Calculated properties

r²SCAN gives N on O's site next to S on O's site in β-Ga2O3 in C2/m (charge +3, on the O site with 3 Ga at 1.84 to 1.94 Å) an O Bader charge averaged over 2 atoms located 4.1 Å from the center of the defect of -1.29 e and a QTAIM charge of a single Ga atom 4.5 Å away from the defect centre of 1.97 e.
DD-PBE0 on HSE06 geometries predicts that vanadium incorporated on the titanium sublattice in anatase TiO2 in I41/amd (charge -1, spin 1, about C2v symmetry) has a net spin magnetization summed over all O sites of 0.08 electrons, a net spin magnetization summed over all Ti sites of 0.18 electrons and a net spin magnetization summed over all V sites of 1.75 electrons.
r²SCAN predicts that wurtzite AlN with Ca on 16.7% of the cation sites and Ti on 16.7% of the cation sites ((0001) film at 0% biaxial strain, one quasi-random Al32Ca8Ti8N48 cell, lowest unconstrained path found for polarization reversal in 48 formula units) (remark: not checked against measurements) has an activation barrier for ferroelectric switching of 49.9 meV per formula unit.
DD-PBE0 on HSE06 geometries predicts that a nearest-neighbor Cl_O–Si_Zr pair in monoclinic ZrO2 in P21/c (charge 0, spin 1/2, on the O site with 3 Zr at a mean 2.09 Å, about C1 symmetry, nucleus: Cl with 1 Si at 2.35 Å, 2 Zr at 2.54 Å and 1 O at 2.70 Å, part of the defect, 2.54 Å from the atom with the most spin) (remark: this charge is never the stable one) has a quadrupolar coupling constant CQ of chlorine-35 of -20.7 MHz and a spin density integrated over the atom's Voronoi cell of 0.009 electrons.